DFT results

N3 Re1 V1 [Cmcm] was studied in r²SCAN, where its largest atomic magnetic moment equals 0.87 μB, its saturation magnetization equals 0.24 T, its absolute DOS spin polarization at E_F equals 50 % and its E(lowest non-FM order) − E(FM) equals 9 meV per magnetic atom.